DFT results

TiNbNi₂Si₄ in P4mm, no. 99
functional: DFT (r2SCAN)
lattice constant a: 3.560 Å
c-axis lattice parameter: 8.516 Å

SnSiGe2 in P1, Bi substituting for Ge (site 8 of 8), 1 in 16
functional: hybrid DFT (HSE06)
calculated widest DOS gap near the Fermi level EF: 0.313 eV
calculated ε(lowest unoccupied) − ε(highest occupied): 0.000 eV